Computed values

Fm-3m SrF2(111) on P42/nmc HfO2(101) by r²SCAN+rVV10 with HSE06 band edges => valence offset (film less substrate) -2.36 eV, conduction offset (film less substrate) 0.405 eV
BaZrO3(110)/tetragonal HfO2(001) heterointerface, lattice match 2 by r²SCAN+rVV10 with HSE06 band edges => valence offset (film less substrate) -0.368 eV, conduction offset (film less substrate) -1.99 eV
TiN(100)/WSi2(001) by r²SCAN+rVV10 => work of separation 1.62 J/m², shortest distance across 1.83 Å, contact potential -1.80 eV
NdMg2(110)/cubic ZnS(110) by r²SCAN+rVV10 (remark: this method failed a lab check: work of separation) => work of separation 1.57 J/m²
CaS(100)/Si3Ge(112) [diamond structure (110)], lattice match 3 by r²SCAN+rVV10 => work of separation 0.566 J/m², shortest distance across 2.33 Å, interface dipole -1.90 eV
rutile GeO2 [P42/mnm, no. 136] by an optimally tuned hybrid with spin-orbit coupling => calculated band gap 4.6 eV; vs measured: optical gap = 5.35 eV (rutile, direct-allowed transition)
RbSmO2(10-14)/GdTaO4(010) by r²SCAN+rVV10 => work of separation 0.929 J/m², shortest distance across 2.30 Å, interface dipole -2.93 eV
Ti3InN(100)/BaZrO3(100) by r²SCAN+rVV10 (remark: this method failed a lab check: work of separation) => work of separation 3.19 J/m²
Ta4Ni4B3 [P-6m2, no. 187] by r²SCAN => density 12.60 g/cm³, energy above competing phases 339 meV/atom, cohesive energy 6.56 eV/atom, states at Fermi level 0.51 per eV per atom
SrS(100)/TiO2(100) [P42/mnm] heterointerface by r²SCAN+rVV10 with HSE06 band edges => valence offset (film less substrate) 2.70 eV, conduction offset (film less substrate) 2.75 eV
Pd5B2(201)/SnO2(101), lattice match 4 by r²SCAN+rVV10 (remark: this method failed a lab check: work of separation) => work of separation 2.12 J/m²
Sr2TiO4(001)–Pt(001) interface by r²SCAN+rVV10 with HSE06 band edges => electron barrier 1.09 eV
AlGaN (18.75% Al)/AlN heterojunction, (0001) orientation, at the in-plane lattice constant of Al0.1875Ga0.8125N by HSE06 with spin–orbit coupling => electron barrier from the first layer into the second 1.14 eV, calculated first layer's gap 3.60 eV, calculated second layer's gap 5.18 eV
SrS(100)/Ba3In2O6(001) by r²SCAN+rVV10 => work of separation 1.32 J/m², shortest distance across 2.53 Å, interface dipole 1.06 eV
Al(111)/YbSi2(10-11), lattice match 4 by r²SCAN+rVV10 => work of separation 1.57 J/m², shortest distance across 2.49 Å
ZrSeS/MoSSe vdW heterojunction by HSE06 with r²SCAN's spin-orbit shift => calculated lower sheet's gap 1.94 eV, calculated upper sheet's gap 1.38 eV